Computed values

Q: What does WC give for the (010) surface plane of Ca2In (Pnma, orthorhombic) (film thickness 5.3 Å) (remark: doubtful)?
A: The electronic DOS in a window of about ±0.2 eV centered on the Fermi energy is 0.660 states/eV per atom.

Q: What does LDA give for LaYCo2O6 (R32)?
A: The cell volume per atom is 10 Å^3/atom.